mBEEF gives a neutral Sc-on-La antisite in Mg6LaSc [P4/mmm] (32-atom cell) a near-Fermi-level density of states (DOS, window half-width ≈ 0.4 eV) of 0.519 states/eV per atom.
r2SCAN-L gives a neutral H interstitial in HgMnO3 [R-3] (30-atom cell) a M_tot per cell of 1 Bohr magnetons and a largest local spin magnetic moment μ_spin of 3.459 Bohr magnetons.
vdW-DF3-opt2 predicts that iridium substituting for niobium (7-fold site) in Nb₅Te₄ (niobium telluride) [No. 87] (1 in 15) has a near-Fermi-level density of states (DOS, window half-width ≈ 0.4 eV) of 0.660 states/eV per atom.
vdW-DF-C09 predicts that a (100)-oriented film of intermetallic Sc₂Au₂Zn₃ (about 9 Å thick (on the ordered crystal's own axes)) has an E_vac − E_F of 3.35 eV.
PBEsol predicts that a neutral Ge vacancy (site 3 of 9) in Ge9Si5 [Cm] (42-atom cell, Si-rich) has a defect formation energy of 2.77 eV.
PBEsol gives TaW5Mo6 [Immm] a volume of 15.6 Å3/atom.
PET-OMAD-S (machine-learned potential) gives cadmium substituting for zinc (6-fold site) in intermetallic ZrNiZn₃ [No. 2] (1 in 18) a substitution energy E_sub of 0.39 eV.
mBEEF gives Nb₂CoSi₂ (niobium cobalt silicide) [No. 71] a volume of 13.7 Å3/atom.
rev-vdW-DF2 gives diphosphorus triselenide [No. 12] a calculated energy band gap of 0.21 eV.
r2SCAN gives Sn₅CdTe₅Se [No. 8] (remark: doubtful: the cells may differ in a second way, such as a distortion that only some of them made, so their differences needn't come from the stated change) a mixing enthalpy with respect to C2/m Sn₅CdSe₆ and C2/m Sn₅CdTe₆ of 4.772 meV per atom.
TM predicts that a (010)-oriented surface of GaAl₄P₄As [No. 8] (7.8 Å film) (remark: doubtful: it includes the strain energy of another functional's geometry) has a surface energy σ of 0.95 J m-2.
r2SCAN+SOC gives a (100)-oriented surface of intermetallic PdAu₂Zn₆ [No. 12] (16.7 Å film) an E_vac − E_F of 4.29 eV.